First-principles data

crystal, symmetry, method, energy of formation [eV/atom]
Na3LuCl6, P21/c, r2SCAN+rVV10, -2.35